First-principles data

Calculations on In$_2$AlNAs$_2$ (P3m1, no. 156) with AM05 yield an average DOS within approximately ±0.2 eV of the Fermi level of 0.112 states/eV per atom.
With optB86b-vdW, we obtain for CuZr (Cmcm) an average DOS within approximately ±0.2 eV of the Fermi level of 0.981 states/eV per atom and an average Fermi velocity of 2.373 10⁵ m/s.
With GFN1-xTB (tight binding), we obtain for ZrSi$_3$C$_2$Ge$_2$ (R3m, no. 160) (under 4 GPa pressure) an average DOS within approximately ±0.2 eV of the Fermi level of 0.576 states/eV per atom.
With PBE+D3(BJ), we obtain for InGaSe$_2$Te (R3m, no. 160) (remark: doubtful) an average DOS within approximately ±0.2 eV of the Fermi level of 0.263 states/eV per atom.
Calculations on La$_2$PtGeO$_6$ (R$\bar{3}$, no. 148) with AM05 yield an average DOS within approximately ±0.2 eV of the Fermi level of 0.443 states/eV per atom.
With rev-vdW-DF2, we obtain for FeSnS$_3$ (R3m, no. 160) (remark: not the ground state) an average DOS within approximately ±0.2 eV of the Fermi level of 0.845 states/eV per atom, a spin polarization near the Fermi level of -60.52 % and a largest local spin magnetic moment μ$_{spin}$ of 1.231 Bohr magnetons.
With DFT-PBEsol, we obtain for CrNi4 (I4/m) an average DOS within approximately ±0.2 eV of the Fermi level of 1.229 states/eV per atom.
Calculations on LaRhAs (I4$_1$md, no. 109) (+1.5% uniaxial deformation along [110]) with DFT-PBEsol yield an average DOS within approximately ±0.2 eV of the Fermi level of 0.553 states/eV per atom, a strain energy E$_s$ of 1.345 meV/atom and a tension-positive uniaxial stress of 1.363 GPa.
With DFT-PBE, we obtain for ordered Sn$_{0.5}$Ge$_{0.25}$Si$_{0.25}$ (Pmm2, no. 25) ((100)-plane biaxial strain: -0.75%) an average DOS within approximately ±0.2 eV of the Fermi level of 0.061 states/eV per atom.
Calculations on NbWS$_3$Te (P3m1, no. 156) ((0001)-plane biaxial strain: -1.6%) with PBE+D3(BJ) yield an average DOS within approximately ±0.2 eV of the Fermi level of 0.474 states/eV per atom, a strain energy E$_s$ of 7.961 meV/atom and an avg. in-plane stress (+ = tension) of -3.970 GPa.
Calculations on InB3N4 (Imm2) (at 3 GPa) with DFT-r2SCAN yield an average DOS within approximately ±0.2 eV of the Fermi level of 0.058 states/eV per atom.
Calculations on rhombohedral antimony ((0001)-plane biaxial strain: +2%) with DFT (LDA) (remark: doubtful) yield an average DOS within approximately ±0.2 eV of the Fermi level of 0.062 states/eV per atom.
With DFT-PBE, we obtain for Pt$_5$NiGe$_3$Si (Amm2, no. 38) (-3% uniaxial deformation along [100]) an average DOS within approximately ±0.2 eV of the Fermi level of 0.430 states/eV per atom.
With DFT-PBE, we obtain for Fe4Co3 (R3) (at 2.5 GPa) an average DOS within approximately ±0.2 eV of the Fermi level of 1.017 states/eV per atom, a spin polarization near the Fermi level of -55.95 % and a largest local spin magnetic moment μ$_{spin}$ of 2.529 Bohr magnetons.
Calculations on α-zirconium (P6$_3$/mmc, no. 194) ((10$\bar{1}$0)-plane biaxial strain: -1.5%) with DFT-PBE yield an average DOS within approximately ±0.2 eV of the Fermi level of 1.028 states/eV per atom, a strain energy E$_s$ of 5.340 meV/atom and an avg. in-plane stress (+ = tension) of -2.172 GPa.
With AM05, we obtain for LaIr$_3$Ge$_2$ (P6/mmm, no. 191) (+3% uniaxial deformation along [1$\bar{1}$00]) an average DOS within approximately ±0.2 eV of the Fermi level of 0.316 states/eV per atom, a strain energy E$_s$ of 12.89 meV/atom and a tension-positive uniaxial stress of 7.683 GPa.
Calculations on AuCu$_3$Sn$_4$ (P2/m, no. 10) with PW91 yield an average DOS within approximately ±0.2 eV of the Fermi level of 0.345 states/eV per atom.
Calculations on SnCdS$_2$ (P4mm, no. 99) with vdW-DF-cx (remark: doubtful) yield an average DOS within approximately ±0.2 eV of the Fermi level of 0.193 states/eV per atom.
Calculations on marcasite-type nickel diantimonide with rev-vdW-DF2 yield an average DOS within approximately ±0.2 eV of the Fermi level of 0.449 states/eV per atom.
With DFT-PBEsol, we obtain for TiRu (Pm$\bar{3}$m, no. 221) (lattice parameters set to HfRu values) an average DOS within approximately ±0.2 eV of the Fermi level of 0.270 states/eV per atom, an average Fermi velocity of 6.170 10⁵ m/s, a directionally averaged bare plasma frequency of 3.991 eV and an orientationally averaged ρλ figure of merit of 19.31 10⁻¹⁶ Ω m².
With DFT-PBEsol, we obtain for PbSiGe2 (Pmm2) (+1.6% uniaxial strain along [100], other dimensions held) an average DOS within approximately ±0.2 eV of the Fermi level of 0.080 states/eV per atom, a strain energy E$_s$ of 2.024 meV/atom and a tension-positive uniaxial stress of 1.568 GPa.
Calculations on MgAl$_2$NbO$_6$ (R32, no. 155) with DFT-r2SCAN yield an average DOS within approximately ±0.2 eV of the Fermi level of 0.451 states/eV per atom.
Calculations on Pd4GeSi3 (Pm) (-1% biaxial strain in the (010) plane) with DFT-PBE yield an average DOS within approximately ±0.2 eV of the Fermi level of 0.253 states/eV per atom, a strain energy E$_s$ of 1.091 meV/atom and an avg. in-plane stress (+ = tension) of -1.296 GPa.
Calculations on a sheet of SbNbSe4 (+0.75% biaxial strain in its plane) with RPBE yield an average DOS within approximately ±0.2 eV of the Fermi level of 0.215 states/eV per atom.